DFT results

Ba<sub>2</sub>MgB<sub>2</sub>N<sub>4</sub> in I-42d, tetragonal | DFT (PBEsol) | shear modulus 17 GPa | Young's modulus 46 GPa
ScMg<sub>7</sub>N<sub>2</sub> in P-3m1, trigonal | r2SCAN meta-GGA | shear modulus 38 GPa | Young's modulus 94 GPa
ordered Rb<sub>0.75</sub>K<sub>0.25</sub>BaTiNbO<sub>6</sub> in R3m, rhombohedral | r2SCAN meta-GGA | shear modulus 35 GPa | Young's modulus 96 GPa
V3Zn2N in P4132 | r2SCAN meta-GGA | shear modulus 136 GPa | Young's modulus 336 GPa
Zr2TaB6 in P6/mmm | r2SCAN meta-GGA | shear modulus 230 GPa | Young's modulus 536 GPa
CoAsTe in P213 | r2SCAN meta-GGA | shear modulus 93 GPa | Young's modulus 220 GPa
Bi<sub>4</sub>CuGeIr<sub>7</sub>Te<sub>3</sub>Se<sub>8</sub> in R3, rhombohedral | r2SCAN meta-GGA | shear modulus 70 GPa | Young's modulus 176 GPa
HfV<sub>2</sub>O<sub>6</sub> in C2/m, monoclinic | r2SCAN+U | shear modulus 41 GPa | Young's modulus 105 GPa
ScZrN<sub>2</sub> in P4/mmm, tetragonal | DFT (PBEsol) | shear modulus 174 GPa | Young's modulus 421 GPa
Ti<sub>4</sub>NbN<sub>5</sub> in R-3m, rhombohedral | r2SCAN meta-GGA | shear modulus 187 GPa | Young's modulus 465 GPa
ordered Hf<sub>1.5</sub>Ti<sub>2.5</sub>N<sub>5</sub> in C2/m, monoclinic | r2SCAN meta-GGA | shear modulus 160 GPa | Young's modulus 397 GPa
K4LiAlO4 in Pbca | r2SCAN meta-GGA | shear modulus 20 GPa | Young's modulus 51 GPa
La<sub>2</sub>Si<sub>2</sub>As<sub>2</sub>P<sub>3</sub>H in P2<sub>1</sub>, monoclinic | r2SCAN meta-GGA | shear modulus 40 GPa | Young's modulus 99 GPa
monoclinic Y<sub>2</sub>MoO<sub>6</sub> | r2SCAN meta-GGA | shear modulus 57 GPa | Young's modulus 149 GPa
TiP<sub>2</sub>O<sub>7</sub> (titanium diphosphate) in P2<sub>1</sub>/c, monoclinic | r2SCAN+rVV10 | shear modulus 47 GPa | Young's modulus 97 GPa
Y9CdTaMo5O32 in P2 | DFT (PBEsol) | shear modulus 50 GPa | Young's modulus 132 GPa